{"formula": "rhombohedral AuSn2Sb", "sg": "R3m", "xc": "GGA-PBEsol", "softest optical mode frequency at q = 0 (negative if unstable) [cm⁻¹]": 69.90}
{"formula": "monoclinic Hg4TeSO8", "sg": "P2", "xc": "DFT-LDA", "remark": "doubtful: it includes the strain energy of another functional's geometry", "formation energy [eV per atom]": -0.99}
{"formula": "orthorhombic SnS", "sg": "Amm2", "xc": "r²SCAN", "electronic density of states near the Fermi level (within about 0.4 eV) [states/eV per atom]": 0.048}
{"formula": "tetragonal MgNb2Ir3", "sg": "P4/mmm", "case": "(101) surface, 11.3 Å film", "xc": "HSE", "remark": "doubtful: it includes the strain energy of another functional's geometry", "surface energy γ [J/m²]": 2.42}